DFT results

Within PBE+D3(BJ), a 2D form of hexagonal InS (space group P-6m2) (4 layers thick) is found to have an ionization potential of 5.87 eV.

Within HSE06@PBE, the body-centered tetragonal ZnO (100) surface (11.0 Å thick) is found to have an ionization potential of 7.22 eV. Measurements on ZnO (P63mc) find an ionisation energy of 7.7 eV (hole-blocking layer, quoted as HOMO level).

Within r²SCAN+D3(BJ), a sheet of Ga2TeSe (space group R3m) (2 layers) (remark: doubtful) is found to have an ionization potential of 5.04 eV.

A 2D form of α-SnO (space group P4/nmm) (1 monolayer) was studied in DFT-LDA, where its ionization potential equals 5.77 eV. Experimentally, SnO (P4/nmm) has an ionisation energy of 4.65 eV (film, p-type, measured in air, photoelectron spectroscopy in air).

The (11-20) surface of KO3Br (space group R3m) (8.9 Å film) was studied in r²SCAN+D3(BJ)-ATM, where its ionization potential equals 6.85 eV.

the rhombohedral TaSiC2 (11-20) surface (space group R3m) (6.4 Å thick) was studied in DFT-LDA, where its ionization potential equals 4.36 eV.

Within PBE0@PBE, a (110)-oriented film of Cd2As2O7 (about 11 Å thick, with sulfur in place of the outermost oxygen) is found to have an ionization potential of 8.16 eV.

the trigonal GaAl2P2As (11-20) surface (space group P3m1) (7.8 Å thick) was studied in HSE06@PBE, where its ionization potential equals 5.90 eV.

the hexagonal K3P (10-11) surface (space group P63/mmc) (8.9 Å thick) was studied in PBE+D3, where its ionization potential equals 2.16 eV.

Within r2SCAN meta-GGA, a 2D form of rhombohedral Tl2O (space group R-3m) (2 layers thick) is found to have an ionization potential of 4.93 eV.

the trigonal Ga2NAs (11-20) surface (space group P3m1) (3.6 Å thick) was studied in DFT (PBE), where its ionization potential equals 5.26 eV.

Within PBE+D3(BJ), the Sr2PbO4-type Cd2SnO4 (010) surface (5.0 Å thick) is found to have an ionization potential of 5.63 eV.